An O atom (bonded to 2 In and 2 Zn; 3.37 Å from the defect) at an O vacancy holding one H (charge +1; as H on metal; the missing O was bonded to 2 In and 1 Zn; nearest metals Zn at 1.9 Å, In at 2.1 Å, In at 2.3 Å, Ga at 3.2 Å and Ga at 3.3 Å) in amorphous InGaZnO4 (cooled at 270 K/ps) was studied in r2SCAN (remark: not checked against measurements; a learned potential made the glass; without the cell's charged background, about 0.2 eV higher per unit of positive charge; with the core hole its sign may differ), where its initial-state O 1s core-level binding energy shift relative to the O average in the defect-free film equals -0.11 eV and its change in the atom's initial-state O 1s binding energy on introducing the defect equals 0.14 eV.